{"formula": "NiSc3", "sg": "No. 63", "case": "-4.5% biaxial strain in the (001) plane", "xc": "BLYP", "calculated energy band gap [eV]": 0.00}
{"formula": "SnEu2SeTe2", "sg": "No. 71", "xc": "HSE06", "calculated energy band gap [eV]": 0.91}
{"formula": "ZnO", "sg": "F-43m", "case": "+2.25% shear strain between [110] and [001]", "xc": "HSE06+BSE", "median of the energy distribution of optical transitions [eV]": 7.817}
{"formula": "Cu5AuAg2", "sg": "No. 65", "xc": "r2SCAN", "electronic DOS in a window of about ±0.4 eV centered on the Fermi energy [states/eV per atom]": 0.262}
{"formula": "C14H14N4O4", "sg": "No. 2", "xc": "rVV10", "remark": "doubtful", "electron effective mass m* [mₑ]": 3.80}
{"formula": "Mn3Rh", "sg": "P-4m2", "xc": "MACE-MPA-0 (machine-learned potential)", "E_f [eV per atom]": -0.08}
{"formula": "Ni2Sc7Te2", "sg": "No. 44", "case": "-3% uniaxial strain along [100]", "xc": "r²SCAN+rVV10", "electronic DOS in a window of about ±0.4 eV centered on the Fermi energy [states/eV per atom]": 0.803, "strain energy Es [meV atom⁻¹]": 6.579, "uniaxial stress σ (positive in tension) [GPa]": -3.406}
{"formula": "Al2Cu4Co", "sg": "No. 166", "xc": "SevenNet-0 (machine-learned potential)", "atomic volume [A^3/atom]": 12.5}
{"formula": "EuCuBi", "sg": "P63/mmc", "xc": "PBEsol+SOC", "largest local spin magnetic moment μ_spin [μB]": 6.546, "largest magnitude of the atomic orbital moment μL [μB]": 0.287}
{"formula": "TlCs4As3", "sg": "No. 25", "xc": "PBEsol", "E_f [eV per atom]": -0.36}
{"formula": "SnMg6O8", "sg": "No. 225", "case": "-0.75% biaxial strain in the (001) plane", "xc": "PBEsol", "strain energy Es [meV atom⁻¹]": 1.081, "mean in-plane stress σ∥ (positive = tensile) [GPa]": -1.967}
{"formula": "ZnCd4Se5", "sg": "No. 82", "case": "-2.4% biaxial strain in the (001) plane", "xc": "HSE06", "electron effective mass m* [mₑ]": 0.11}
{"formula": "VMgO3", "sg": "No. 63", "case": "+1.6% biaxial strain in the (100) plane", "xc": "TASK", "magnetization M [Bohr magnetons per atom]": 0.20}
{"formula": "CrPbZnMgO6", "sg": "No. 146", "xc": "PBEsol", "harmonic average of the effective mass of holes over crystal directions [mₑ]": 1.254}
{"formula": "ZrS2O8", "sg": "No. 12", "xc": "HSE06", "lowest photon energy hν with α ≥ 10 μm⁻¹ [eV]": 5.719, "reflectivity R(λ = 589 nm) [%]": 7.431, "refractive index at 589 nm": 1.750, "extinction coefficient at 589 nm": 0.000, "refractive index at 193 nm": 2.011, "extinction coefficient at 193 nm": 0.759}
{"formula": "C7H13ClN2O5", "sg": "No. 14", "xc": "rVV10", "shortest bond length from C to its first coordination sphere [angstrom]": 1.090, "maximum first-shell bond length around carbon [angstrom]": 1.161}
{"formula": "Fe6CN2", "sg": "P-31m", "case": "at 10 GPa", "xc": "SevenNet-0 (machine-learned potential)", "atomic volume [A^3/atom]": 9.0}
{"formula": "URuAl5", "sg": "P4/mmm", "xc": "LDA (VWN)", "remark": "not the ground state", "electronic DOS in a window of about ±0.2 eV centered on the Fermi energy [states/eV per atom]": 0.921, "spin polarisation near the Fermi level [%]": 13.03, "largest local spin magnetic moment μ_spin [μB]": 1.350}
{"formula": "TaZr4C4", "sg": "No. 87", "xc": "PBEsol", "lowest Γ-point phonon frequency excluding acoustic modes (imaginary reported as negative) [cm-1]": 140.5}
{"formula": "C6Cl2N2S4", "sg": "P21/c", "xc": "HSE06+D3(BJ)", "calculated energy band gap [eV]": 1.33}
{"formula": "Ag2KPCl6", "sg": "No. 146", "xc": "HSE06+D3", "atomic volume [A^3/atom]": 33.6}
{"formula": "PbSi4O9", "sg": "No. 5", "xc": "MACE-MPA-0 (machine-learned potential)", "compression modulus [GPa]": 137}
{"formula": "Sb2SeO6", "sg": "No. 68", "xc": "HSE06+BSE", "lowest direct exciton binding energy [eV]": 0.342}
{"formula": "In4GeBi2Te", "sg": "No. 121", "case": "on the lattice of In4GeSb2Te", "xc": "PBEsol", "isotropic shear modulus μ (Hill approximation) [GPa]": 15.87, "VRH-averaged elastic modulus E [GPa]": 42.83, "single-crystal elastic constant C11 [GPa]": 61.22, "single-crystal elastic constant C12 [GPa]": 40.67, "single-crystal elastic constant C13 [GPa]": 40.43, "single-crystal elastic constant C33 [GPa]": 62.55}
{"formula": "PtPd7Co", "sg": "No. 44", "case": "spins alternating (110) planes", "xc": "PBEsol", "calculated energy band gap [eV]": 0.00}
{"formula": "Mg5Ni6Al", "sg": "Immm", "case": "on the lattice of Mg5Pt6Al", "xc": "r2SCAN", "average nearest-neighbor distance [angstrom]": 2.630, "Ni-site bond distance averaged over the first neighbor shell [angstrom]": 2.811}
{"formula": "In2GaB2P4N", "sg": "No. 44", "xc": "mTASK", "remark": "doubtful: the gap is so narrow that the bands may be crossed or inverted", "calculated direct band gap [eV]": 0.379}
{"formula": "MgCdB4", "sg": "Cm", "xc": "r2SCAN", "density [g cm⁻³]": 4.829, "average nearest-neighbor distance [angstrom]": 2.032, "unit-cell parameter a [angstrom]": 10.77, "unit cell dimension b [angstrom]": 7.381, "c lattice constant [angstrom]": 8.224, "conventional unit cell angle β [deg]": 130.8}
{"formula": "C6H2F4", "sg": "No. 14", "xc": "LDA", "calculated energy band gap [eV]": 3.62}
{"formula": "AuIF6", "sg": "No. 225", "xc": "r2SCAN", "electron effective mass m* [mₑ]": 0.56}
{"formula": "Al2NiIr2Ru3", "sg": "No. 123", "xc": "PET-OMat-S (machine-learned potential)", "single-crystal elastic constant C44 [GPa]": 170.9, "νH": 0.258, "isotropic aggregate VP [km s⁻¹]": 5.801, "vt (polycrystal) [km s⁻¹]": 3.311, "θD from elastic constants [K]": 459.9}
{"formula": "PdCoFe2", "sg": "No. 187", "xc": "PBEsol", "density [g cm⁻³]": 9.489, "average nearest-neighbor distance [angstrom]": 2.494, "unit-cell parameter a [angstrom]": 2.613, "c lattice constant [angstrom]": 8.198, "average distance from the Pd site to its 12 nearest neighbors [angstrom]": 2.626}